HSE06+D3(BJ)-ATM gives Mg3CdZn2O6 in P3m1 a theoretical band gap of 3.2 eV.
DFT-LDA gives ε-Ag3Sn in Pmmn a density of electronic states g(E) within roughly 0.2 eV on either side of the Fermi level of 0.260 states/eV per atom.
DFT-LDA gives CuInSnGeO6 in R3 (remark: doubtful: it includes the strain energy of another functional's geometry) a formation energy of -1.6 eV per atom.
DFT (PBEsol) predicts that InAlO3 in R3c (remark: doubtful) has a hole effective mass mh* harmonically averaged over directions of 2.666 m₀.
revPBE gives rhombohedral Bi in R-3m (remark: doubtful) a density of electronic states g(E) within roughly 0.2 eV on either side of the Fermi level of 0.040 states/eV per atom.
DFT (PBE) predicts that O substituting for F (next to 1 Ba, 2 F and 2 Sr) in BaSrF2I2 in P21/m (1 in 8) has a total spin moment per cell of 1 μB and a largest single-site spin moment (m_max) of 0.651 μB.
revPBE+D3(BJ) predicts that ordered CdTe0.75Se0.25 in P-43m has an average volume per atom of 33 Å^3/atom.
MACE-MPA-0 (machine-learned potential) gives TiNbGe4 in F222 (remark: without LO-TO splitting) a highest-frequency Γ mode without LO–TO splitting of 278 1/cm.
DFT (PBEsol) predicts that a neutral Zn vacancy (site 1 of 3) in ordered Mg0.125Cd0.375Zn0.5O in Cm (32-atom cell) (remark: doubtful: the moment doesn't fit the electron count, so bands are partly filled on this k-mesh) has a total spin moment per cell of 1.773 μB and a largest single-site spin moment (m_max) of 0.317 μB.
DFT (PBEsol) gives a (0001) film of Ni2In3 (about 10 Å thick, with Au for the outermost In) a density of electronic states g(E) within roughly 0.2 eV on either side of the Fermi level of 0.567 states/eV per atom.
DFT (PBE) gives Nb at the Ru position in rutile-type ruthenium dioxide (1 in 8) a density of electronic states g(E) within roughly 0.4 eV on either side of the Fermi level of 0.647 states/eV per atom.
DFT (PBE) predicts that TiNbCo4 in F-43m has a density of electronic states g(E) within roughly 0.4 eV on either side of the Fermi level of 1.431 states/eV per atom.
HSE06 hybrid DFT gives P at the Se position in ordered W0.5Mo0.5Se0.5Te1.5 in P3m1 (1 in 4) (remark: doubtful: the step to a band edge, which was taken from another method's bands, may not hold here) a theoretical occupied-unoccupied gap of 0.000 eV.
PBE+D2 predicts that yttrium tetraboride in P4/mbm has a density of electronic states g(E) within roughly 0.4 eV on either side of the Fermi level of 0.108 states/eV per atom.
r2SCAN meta-GGA predicts that a neutral Mg vacancy in KMgBi in P4/nmm (24-atom cell) (remark: doubtful: the moment doesn't fit the electron count, so bands are partly filled on this k-mesh) has a total spin moment per cell of 0.846 μB and a largest single-site spin moment (m_max) of 0.111 μB.
DFT-LDA predicts that a slab cut parallel to the (11-20) plane of gallium antimonide (about 8 Å thick, with P for the outermost Sb) has an ionization potential of 5.4 eV.
DFT (PBEsol) predicts that NiSn in Pnma has a lattice parameter a of 5.898 Å, a lattice parameter b of 3.795 Å, a c of 5.786 Å, a ρ_calc of 9.100 g/cc, an avg. NN distance rNN of 2.523 Å and a minimum nearest-neighbour distance of 2.523 Å.
DFT (PBE) gives neutral interstitial Zr in ZrPtGe2 in Pmn21 (32-atom cell, from the pure elements) (remark: doubtful: it includes the strain energy of another functional's geometry) an E_form of 1.9 eV.
PBE+D3(BJ) predicts that a sheet of W3S5Te in Cm (2 layers) has a cleavage energy Ecl of 0.6 J/m^2.
DFT (PBE) predicts that YTaGa6 in I4mm has a lattice parameter a of 4.013 Å, a c of 17.82 Å, a ρ_calc of 7.964 g/cc, an avg. NN distance rNN of 2.831 Å and a minimum nearest-neighbour distance of 2.810 Å.
RPBE predicts that a neutral O vacancy (site 4 of 6) in ordered Hf0.25Zr0.75O2 in Amm2 (24-atom cell, from the pure elements) has an E_form of 5.8 eV.
DFT (PBEsol) predicts that ordered In0.5GaAl0.5O3 in Cm has a lattice parameter a of 12.42 Å, a lattice parameter b of 3.097 Å, a c of 5.923 Å, a ρ_calc of 5.653 g/cc, an avg. NN distance rNN of 1.881 Å and an average bond length from Al to its 6 closest atoms of 1.972 Å.
HSE06+D3(BJ) gives a neutral O vacancy (next to 3 Sn) in ordered Sn0.75Si0.25O2 in Cmmm (24-atom cell) a theoretical widest band gap in the vicinity of the Fermi level of 2.232 eV and a theoretical occupied-unoccupied gap of 2.232 eV.
DFT (PBE) gives ZnAlInSe4 in I-4 a ρ_calc of 4.691 g/cc, an avg. NN distance rNN of 2.471 Å, a lattice parameter a of 5.642 Å, a c of 11.63 Å, an average bond length from In to its 4 closest atoms of 2.634 Å and an average bond length from Al to its 4 closest atoms of 2.431 Å.
AM05 gives the (100) RuVO4 surface in Cmmm (13.0 Å film) a density of electronic states g(E) within roughly 0.2 eV on either side of the Fermi level of 0.565 states/eV per atom.
MACE-MPA-0 (machine-learned potential) predicts that GdAl2GaO6 in Cm has an average volume per atom of 12 Å^3/atom.
HSEsol gives P at the Se position in ordered W0.5Mo0.5SeTe in P-6m2 (12.5% P) (remark: doubtful) a total spin moment per cell of 0.500 μB and a largest single-site spin moment (m_max) of 0.050 μB.
optB88-vdW predicts that WMo2S6 in Cm has a theoretical band gap of 0.8 eV.
DFT (PBEsol) gives the (11-20) AlB4As5 surface in R3m (7.0 Å film) a theoretical minimum direct band gap of 0.769 eV.
As measured, NiBi (P63/mmc) has a = 4.07, c = 5.34 Å (NiAs type, 55 at% Ni). r2SCAN meta-GGA gives NiAs-type nickel bismuthide in P63/mmc a lattice parameter a of 4.123 Å and a c of 5.231 Å.
HSE06@PBE predicts that ordered In0.5Ga0.5Se0.5Te0.5 in Cm has a theoretical minimum direct band gap of 0.907 eV.
DFT-LDA gives ordered Ta0.6Nb0.4C in C2/m a lattice parameter a of 10.39 Å, a lattice parameter b of 3.128 Å and a c of 7.669 Å.